{"formula": "SiO2 glass of ordinary density modelled by the bond-switching method", "case": "one H2 molecule", "xc": "transition-state theory on rev-vdW-DF2 on r2SCAN+rVV10 geometries", "remark": "the same calculation in r2SCAN+rVV10 missed its lab check on average over such films; the glass is a bond-switching model; uncertain by an order of magnitude or more; this model of silica is too open, and so too permeable; in some cells what the saddle joins is unconfirmed", "log10 permeability in mol/(m s Pa) at 25 °C (dilute-gas limit, median of 5 cells)": -17.6, "log10 permeability in mol/(m s Pa) at 200 °C (dilute-gas limit, median of 5 cells)": -15.9, "log10 permeability in mol/(m s Pa) at 400 °C (dilute-gas limit, median of 5 cells)": -15.0, "log10 permeability in mol/(m s Pa) at 900 °C (dilute-gas limit, median of 5 cells)": -14.0}